Calculated properties

Within optB88-vdW//r2SCAN+rVV10, the reaction Hf(NMe2)4 → C8H23HfN4* + H* (by C-H scission; Hf(NMe2)4 = tetrakis(dimethylamido)hafnium) at a full inhibitor layer of butanethiol (bound by BuSH → C4H9S* + ½ H2; 5.9 per nm²) on clean Cu(100) surface (1.01 nm² cell) (remark: not checked against measurements; a surface atom is drawn up, over an unknown barrier; from a constrained structure, not a true saddle) is found to have a ΔE‡ relative to the separated reactants of 2.98 eV and an activation barrier from the adsorbed state of 3.92 eV.

Within rev-vdW-DF2//r2SCAN+rVV10, the reaction Si(OH)(OtBu)3 → Si(OtBu)3* + OH* (Si(OH)(OtBu)3 = tris(tert-butoxy)(hydroxy)silane) at a full inhibitor layer of (dimethylamino)trimethylsilane (bound by SiMe3(NMe2) → SiC5H14N* + ½ H2; 2.0 per nm²), less one molecule per cell, on bare W(110) (1.48 nm² cell) (remark: not checked against measurements) is found to have a ΔE‡ relative to the separated reactants of 0.21 eV, an activation barrier from the adsorbed state of 1.47 eV, a transition-state destabilization by the inhibitor (positive if raised), inhibited minus uninhibited surface at their respective best sites of 1.72 eV and a reaction energy with the products still adsorbed, referenced to the separated reactants of -0.83 eV.

The reaction O-H* + Si(NCO)4 → O-Si(NCO)3* + HNCO at a full inhibitor layer of (dimethylamino)trimethylsilane (bound by SiMe3(NMe2) + H* → SiC3H9* + C2H7N; 2.8 per nm²) on amorphous SiO2 with 4.1 OH per nm² (1.45 nm² cell) was studied in ωB97M-V//r2SCAN+rVV10 (remark: not checked against measurements; one patch of a glass that a learned potential made; the slab has a lower form), where its ΔE‡ relative to the separated reactants equals 1.86 eV, its activation barrier from the adsorbed state equals 2.74 eV, its transition-state destabilization by the inhibitor (positive if raised), inhibited minus uninhibited surface at their respective best sites equals 1.49 eV, its reaction energy with the products still adsorbed, referenced to the separated reactants equals -0.28 eV and its reaction energy including product desorption, relative to the separated reactants equals 0.17 eV.

The reaction MoCl5 → MoCl5* (between the inhibitors) at a full inhibitor layer of 1,2-ethanedithiol (bound by ethanedithiol → C2H5S2* + ½ H2; 3.4 per nm²) on bare TiN(100) (1.78 nm² cell) was studied in rev-vdW-DF2//r2SCAN+rVV10 (remark: not checked against measurements; the inhibitors move aside, over an unknown barrier; the reference layer relaxed to a lower form; the top may be a constrained point on the way into the layer), where its ΔE‡ relative to the separated reactants equals -1.04 eV.

The reaction Hf(NMe2)4 → HfC8H24N4(H)* (in which the surface's O-H bond parts, with what it took from the surface in brackets; Hf(NMe2)4 = tetrakis(dimethylamido)hafnium) at a full inhibitor layer of octylphosphonic acid (bound by OctPO3H2 + OH* → PC8H17O3* + H* + H2O; 5.0 per nm²) on OH-terminated amorphous HfO2 (6.7 OH nm⁻²) (1.19 nm² cell) was studied in HSE06-D3(BJ)//r2SCAN+rVV10 (remark: not checked against measurements; from a constrained structure, not a true saddle; one patch of a glass that a learned potential made; the reference layer relaxed to a lower form), where its ΔE‡ relative to the separated reactants equals 9.76 eV and its activation barrier from the adsorbed state equals 10.37 eV.

Within optB88-vdW//r2SCAN+rVV10, the reaction Hf(NMe2)4 → Hf(NMe2)3* + NMe2* (Hf(NMe2)4 = tetrakis(dimethylamido)hafnium) at a full inhibitor layer of pentanenitrile (bound by BuCN → C5H8N* + ½ H2; 2.5 per nm²) on clean Ru(0001) surface (1.57 nm² cell) (remark: not checked against measurements; an unconfirmed saddle; the inhibitors move aside, over an unknown barrier) is found to have a ΔE‡ relative to the separated reactants of 0.50 eV, an activation barrier from the adsorbed state of 1.50 eV and a transition-state destabilization by the inhibitor (positive if raised), inhibited minus uninhibited surface at their respective best sites of 3.06 eV.